Q: What does HSE06 give for a B-on-N antisite defect (BN) in hexagonal boron nitride (at the measured lattice, charge -1, spin 1/2, about C3v symmetry, nucleus: N with 3 B at 1.44 to 1.45 Å, 3.27 Å from the atom with the most spin, mean of 3 alike)?
A: The isotropic ¹⁴N hfcc is 3.96 MHz, the ¹⁴N anisotropic hyperfine constant b (A∥ = a + 2b) is 0.90 MHz, the ¹⁴N NQCC is -0.17 MHz, the η is 0.01, the net unpaired spin inside the atomic Voronoi polyhedron is 0.019 electrons and the s-orbital spin population in the atom's PAW sphere is 0.001 electrons.

Task: estimate the r2SCAN result for a Zn atom (bonded to 4 O; 3.49 Å from the defect) at an O vacancy holding two H (charge 0; as two H on metals; the missing O was bonded to 3 In and 1 Zn; nearest metals In at 1.7 Å, Zn at 2.3 Å, In at 2.4 Å, In at 2.7 Å and In at 3.6 Å) in amorphous In-Zn oxide (In:Zn = 1:3) (remark: not checked against measurements; a learned potential made the glass; with the core hole its sign may differ).
Answer: initial-state zinc 1s core-electron binding energy minus its mean value in the film without defects 0.02 eV and initial-state contribution to the Zn 1s binding energy shift, referenced to the same atom with no defect present 0.15 eV

Q: What does HSE06 give for a Te–vacancy defect pair (TeAs–VGa) in zinc-blende gallium(III) arsenide (space group F-43m) (charge 0, spin 1, about C3v symmetry, nucleus: As with 4 Ga at 2.45 to 2.48 Å, 4.12 Å from the atom with the most spin, mean of 6 alike) (remark: the ground state is unsure; probably depends on the cell's size)?
A: The quadrupole coupling constant e²qQ/h of ⁷⁵As is 15.6 MHz, the η is 0.57, the net unpaired spin inside the atomic Voronoi polyhedron is 0.044 electrons, the s-orbital spin population in the atom's PAW sphere is 0.001 electrons and the N_p↑ − N_p↓ in the atom's PAW sphere is 0.026 electrons.

Task: estimate the HSE06 on r2SCAN geometries result for an H atom (neighbours Zn at 1.83 Å (which has 4 O), In at 1.97 Å (5 O); nearest O at 2.42 and 2.52 Å) at interstitial H (charge -1; as H on metal; nearest metals Zn at 1.8 Å, In at 2.0 Å, Zn at 2.6 Å, Ga at 2.8 Å and Ga at 2.9 Å) in non-crystalline In–Ga–Zn oxide with [In]:[Ga]:[Zn] = 1:3:2 (remark: such values missed their lab check, which had only other elements; a learned potential made the glass; usually not the lowest form at this charge).
Answer: nuclear quadrupole coupling constant C_Q of ²H -0.027 MHz and quadrupole asymmetry parameter η 0.84